gas-phase decomposition of the Nb(OH)4⁻ anion to OH⁻ and neutral Nb(OH)3 by ωB97M-V//ωB97X-D3(BJ) (remark: not checked against measurements; a ground state's spin is unsure) => dissociation energy at 0 K 3.16 eV
loss of I⁻ from gaseous HfCl3I⁻ to give HfCl3 by ωB97M-V//ωB97X-D3(BJ) (remark: not checked against measurements) => dissociation energy at 0 K 2.01 eV
the gas-phase dissociation YCl3⁻ → YCl2⁻ + Cl by ωB97M-V//ωB97X-D3(BJ) (remark: not checked against measurements) => dissociation energy at 0 K 5.21 eV
the gas-phase dissociation TiHCl⁺ → TiCl + H⁺ by ωB97M-V//ωB97X-D3(BJ) (remark: not checked against measurements) => dissociation energy at 0 K 8.48 eV
gas-phase dissociation ZnHPh⁺ → ZnPh + H⁺ by ωB97M-V//ωB97X-D3(BJ) (remark: not checked against measurements) => dissociation energy at 0 K 8.11 eV
gas-phase dissociation InMe2(CH2SiMe3)⁻ → InMe2⁻ + CH2SiMe3 by ωB97M-V//ωB97X-D3(BJ) (remark: not checked against measurements) => dissociation energy at 0 K 1.99 eV
loss of F⁻ from gaseous RuHF3⁻ to give RuHF2 by ωB97M-V//ωB97X-D3(BJ) (remark: not checked against measurements) => dissociation energy at 0 K 3.01 eV
the gas-phase dissociation SeBr(NH2)⁺ → SeBr + NH2⁺ by ωB97M-V//ωB97X-D3(BJ) (remark: not checked against measurements) => dissociation energy at 0 K 5.03 eV
unimolecular decomposition of the free POCl2 cation to O + PCl2⁺ by ωB97M-V//ωB97X-D3(BJ) (remark: not checked against measurements) => dissociation energy at 0 K 4.45 eV
gas-phase dissociation CoCp(C2H4)⁺ → Co(C2H4)⁺ + Cp by ωB97M-V//ωB97X-D3(BJ) (remark: not checked against measurements) => dissociation energy at 0 K 3.24 eV
dissociation of SrO⁺ into Sr and O⁺ in the gas phase by ωB97M-V//ωB97X-D3(BJ) (remark: not checked against measurements) => dissociation energy at 0 K 11.55 eV
loss of Cl⁻ from gaseous TaH2Cl3⁻ to give TaH2Cl2 by ωB97M-V//ωB97X-D3(BJ) (remark: not checked against measurements) => dissociation energy at 0 K 2.43 eV